- antipolar orthorhombic (Pbca) Hf0.5Zr0.5O2 with Mg on 3.12% of the cation sites and compensating vacancies on 1.56% of the O sites, clamped to the polar phase's (001) plane at -3% biaxial strain, in its own lowest orientation, one quasi-random Zr16Hf15MgO63 cell: r2SCAN+rVV10 (remark: not checked against measurements) ΔE relative to the polar Pca2_1 film -87.1 meV per formula unit
- monoclinic (P21/c) ZrO2, clamped to the polar phase's (111) plane at +2% biaxial strain, in its own lowest orientation: PBEsol (remark: not checked against measurements) ΔE relative to the polar Pca2_1 film -21.0 meV per formula unit
- P21/c Hf0.5Zr0.5O2 with 3.12% of the cations replaced by Ca, charge-balanced by O vacancies at 1.56% site concentration, ε_xx = ε_yy = -1% referred to the polar phase's (111) plane, this phase's own lowest-energy orientation, one SQS realization, Zr16Hf15CaO63: r2SCAN (remark: not checked against measurements; the monoclinic phase is strongly distorted) ΔE relative to the polar Pca2_1 film 17.6 meV per formula unit
- polar orthorhombic Hf0.5Zr0.5O2 (space group 29) with cation-site Y at 6.25% and compensating O vacancies on 1.56% of the O sublattice, ε_xx = ε_yy = -2% referred to the polar phase's (111) plane, this phase's own lowest-energy orientation, one SQS realization, Hf15Zr15Y2O63: LDA (remark: not checked against measurements) ΔE relative to the polar Pca2_1 film -0.6 meV per formula unit
- tetragonal (P42/nmc) HfO2 with Ce on 6.25% of the cation sites, clamped to the polar phase's (001) plane at -3% biaxial strain, in its own lowest orientation, one quasi-random Hf30Ce2O64 cell: r2SCAN (remark: the same calculation in r2SCAN+rVV10 missed its lab check) ΔE relative to the polar Pca2_1 film 34.5 meV per formula unit
- tetragonal (P42/nmc) ZrO2 with Ba on 3.12% of the cation sites and compensating vacancies on 1.56% of the O sites, clamped to the polar phase's (111) plane at -2% biaxial strain, in its own lowest orientation, one quasi-random Zr31BaO63 cell: PBEsol (remark: the same calculation in r2SCAN+rVV10 missed its lab check; the tetragonal cell is distorted, and is tetragonal only on average) ΔE relative to the polar Pca2_1 film -4.6 meV per formula unit
- Hf0.5Zr0.5O2, polar orthorhombic phase (Pca21), ε_xx = ε_yy = +1% referred to the polar phase's (111) plane, this phase's own lowest-energy orientation, one SQS realization, Hf16Zr16O64: HSE06 on r2SCAN+rVV10 geometries (remark: not checked against measurements) ΔE relative to the polar Pca2_1 film 0.0 meV per formula unit
- polar orthorhombic HfO2 (space group 29) with cation-site Sr at 3.12% and compensating O vacancies on 1.56% of the O sublattice, ε_xx = ε_yy = 0% referred to the polar phase's (111) plane, this phase's own lowest-energy orientation, one SQS realization, Hf31SrO63: LDA (remark: not checked against measurements) ΔE relative to the polar Pca2_1 film 0.0 meV per formula unit
- Hf0.5Zr0.5O2 + 6.25 at.% Ge (cation basis), orthorhombic Pbca, antipolar, ε_xx = ε_yy = -2% referred to the polar phase's (001) plane, this phase's own lowest-energy orientation, one SQS realization, Hf15Zr15Ge2O64: r2SCAN (remark: not checked against measurements) ΔE relative to the polar Pca2_1 film -4.3 meV per formula unit
- monoclinic (P21/c) ZrO2 with Sc on 6.25% of the cation sites and compensating vacancies on 1.56% of the O sites, clamped to the polar phase's (111) plane at +2% biaxial strain, in its own lowest orientation, one quasi-random Zr30Sc2O63 cell: r2SCAN+rVV10 (remark: not checked against measurements) ΔE relative to the polar Pca2_1 film -6.6 meV per formula unit
- scandium-doped tetragonal Hf0.5Zr0.5O2 (space group P42/nmc) with Sc on 6.25% of its cation sites and compensating vacancies on 1.56% of its O sites, ε_xx = ε_yy = -3% referred to the polar phase's (111) plane, this phase's own lowest-energy orientation, one SQS realization, Hf15Zr15Sc2O63: HSE06 on r2SCAN+rVV10 geometries (remark: the same calculation in r2SCAN+rVV10 missed its lab check; the tetragonal cell is distorted, and is tetragonal only on average) ΔE relative to the polar Pca2_1 film -43.7 meV per formula unit
- Pbca-HfO2 (antipolar orthorhombic polymorph), epitaxial constraint: polar phase (011), biaxial strain +1%, orientation chosen by lowest energy for this phase: PBEsol (remark: not checked against measurements) ΔE relative to the polar Pca2_1 film -11.9 meV per formula unit
- tetragonal (P42/nmc) ZrO2 with Mg on 3.12% of the cation sites and compensating vacancies on 1.56% of the O sites, clamped to the polar phase's (111) plane at +2% biaxial strain, in its own lowest orientation, one quasi-random Zr31MgO63 cell: r2SCAN (remark: the same calculation in r2SCAN+rVV10 missed its lab check; the tetragonal cell is distorted, and is tetragonal only on average) ΔE relative to the polar Pca2_1 film 6.5 meV per formula unit
- non-polar orthorhombic (Pbcn) HfO2 with Ti on 6.25% of the cation sites, clamped to the polar phase's (001) plane at -1% biaxial strain, in its own lowest orientation, one quasi-random Hf30Ti2O64 cell: PBEsol (remark: not checked against measurements) ΔE relative to the polar Pca2_1 film 37.4 meV per formula unit
- Sr-doped antipolar orthorhombic Pbca ZrO2 with 3.12% Sr on the cation sites and 1.56% charge-compensating O vacancies on the O sites, ε_xx = ε_yy = +2% referred to the polar phase's (001) plane, this phase's own lowest-energy orientation, one SQS realization, Zr31SrO63: PBEsol (remark: not checked against measurements) ΔE relative to the polar Pca2_1 film -21.8 meV per formula unit
- antipolar orthorhombic (Pbca) HfO2 with Mg on 3.12% of the cation sites and compensating vacancies on 1.56% of the O sites, clamped to the polar phase's (001) plane at 0% biaxial strain, in its own lowest orientation, one quasi-random Hf31MgO63 cell: r2SCAN (remark: not checked against measurements) ΔE relative to the polar Pca2_1 film -11.3 meV per formula unit
- aluminum-doped tetragonal HfO2 (space group P42/nmc) with Al on 6.25% of its cation sites and compensating vacancies on 1.56% of its O sites, ε_xx = ε_yy = +2% referred to the polar phase's (001) plane, this phase's own lowest-energy orientation, one SQS realization, Hf30Al2O63: HSE06 on r2SCAN+rVV10 geometries (remark: the same calculation in r2SCAN+rVV10 missed its lab check; the tetragonal cell is distorted, and is tetragonal only on average) ΔE relative to the polar Pca2_1 film 18.9 meV per formula unit
- Ca-doped antipolar orthorhombic Pbca ZrO2 with 3.12% Ca on the cation sites and 1.56% charge-compensating O vacancies on the O sites, ε_xx = ε_yy = -2% referred to the polar phase's (111) plane, this phase's own lowest-energy orientation, one SQS realization, Zr31CaO63: HSE06 on r2SCAN+rVV10 geometries (remark: not checked against measurements) ΔE relative to the polar Pca2_1 film -13.2 meV per formula unit
- P21/c HfO2 with 3.12% of the cations replaced by Ca, charge-balanced by O vacancies at 1.56% site concentration, ε_xx = ε_yy = +3% referred to the polar phase's (001) plane, this phase's own lowest-energy orientation, one SQS realization, Hf31CaO63: LDA (remark: not checked against measurements) ΔE relative to the polar Pca2_1 film -112.6 meV per formula unit
- monoclinic (P21/c) Hf0.5Zr0.5O2 with Al on 6.25% of the cation sites and compensating vacancies on 1.56% of the O sites, clamped to the polar phase's (111) plane at +1% biaxial strain, in its own lowest orientation, one quasi-random Hf15Zr15Al2O63 cell: r2SCAN+rVV10 (remark: not checked against measurements; the monoclinic phase is strongly distorted) ΔE relative to the polar Pca2_1 film 46.4 meV per formula unit
- P21/c ZrO2 with 6.25% of the cations replaced by Al, charge-balanced by O vacancies at 1.56% site concentration, ε_xx = ε_yy = -2% referred to the polar phase's (001) plane, this phase's own lowest-energy orientation, one SQS realization, Zr30Al2O63: PBEsol (remark: not checked against measurements) ΔE relative to the polar Pca2_1 film -33.3 meV per formula unit
- Hf0.5Zr0.5O2:Si (Pca2₁, Si on 6.25% of cation sites), ε_xx = ε_yy = -2% referred to the polar phase's (111) plane, this phase's own lowest-energy orientation, one SQS realization, Hf15Zr15Si2O64: r2SCAN (remark: not checked against measurements) ΔE relative to the polar Pca2_1 film 0.0 meV per formula unit
- Hf0.5Zr0.5O2:Ce (Pca2₁, Ce on 6.25% of cation sites), ε_xx = ε_yy = +2% referred to the polar phase's (001) plane, this phase's own lowest-energy orientation, one SQS realization, Hf15Zr15Ce2O64: HSE06 on r2SCAN+rVV10 geometries (remark: not checked against measurements) ΔE relative to the polar Pca2_1 film -11.6 meV per formula unit
- gadolinium-doped tetragonal Hf0.5Zr0.5O2 (space group P42/nmc) with Gd on 6.25% of its cation sites and compensating vacancies on 1.56% of its O sites, ε_xx = ε_yy = +3% referred to the polar phase's (111) plane, this phase's own lowest-energy orientation, one SQS realization, Hf15Zr15Gd2O63: r2SCAN+rVV10 (remark: this method missed its lab check; the tetragonal cell is distorted, and is tetragonal only on average) ΔE relative to the polar Pca2_1 film -5.0 meV per formula unit